Computed values

Within r2SCAN meta-GGA, SrZnGe in P-6m2 is found to have a bare Drude plasma energy of 2.71 eV, a minimum unscreened plasma energy over polarizations of 1.86 eV, a ħω of the lowest plasmon of 11.94 eV, a solar absorptance of an opaque sample of 58 %, a visible light transmittance of a 10 nm film of 30 % and a spectral extent of optical hyperbolicity of 0.00 eV.
Hf3Ni2Zn3 in P-62m was studied in r2SCAN meta-GGA, where its bare Drude plasma energy equals 4.23 eV, its minimum unscreened plasma energy over polarizations equals 3.39 eV, its ħω of the lowest plasmon equals 15.37 eV, its LSPR quality factor −ε′/ε″ (λ = 633 nm) equals 0.15, its solar absorptance of an opaque sample equals 41 % and its visible light transmittance of a 10 nm film equals 23 %.